Pd5In (space group P4/mmm) | PET-OMAD-S (machine-learned potential) | formation energy: -0.21 eV/atom
tetragonal erbium disilicide | HISS (remark: doubtful: it relaxed to a cell whose proportions differ from the given one's by over 8%) | volume: 19.6 Å³/atom
rhombohedral barium titanium oxide (space group R3m), +0.75% uniaxial strain along [11-20] | HSE06 | calculated smallest direct gap: 4.309 eV [observed: unstrained BaTiO3 (tetragonal, P4mm): smallest direct gap 3.13 eV (single crystal, 298 K, from k^2 extrapolation, optical absorption edge)]
SrHSCl (space group P6$_3$mc) | PET-OMat-S (machine-learned potential) | volume: 28.8 Å³/atom
HgMn$_3$S$_2$Se$_2$ (space group R3m) | SevenNet-0 (machine-learned potential) (remark: not the ground state) | elastic constant C44: 10.96 GPa | Poisson's ratio (Hill average): 0.389 | longitudinal speed of sound in a polycrystal: 3.796 km/s | transverse speed of sound in a polycrystal: 1.619 km/s | elastic Debye temperature: 185.2 K
ZnCaBr$_2$ (space group R$\bar{3}$m) | r2SCAN (remark: without LO-TO splitting) | highest zone-center phonon: 233 cm-1
D022 Ni$_3$Ta (space group I4/mmm), -2.4% biaxial strain in the (100) plane | HSE06 | calculated band gap: 0.00 eV
magnesium indium selenide (space group I$\bar{4}$2m) | LDA | formation energy: -0.71 eV/atom